{"compound": "WCo2Be(111)", "space_group": "Fm-3m", "method": "r2SCAN meta-GGA", "surface energy [J/m2]": 3.20}
{"compound": "Sc3ZrO6(20-1)", "space_group": "P21/m", "method": "r2SCAN meta-GGA", "surface energy [J/m2]": 1.42}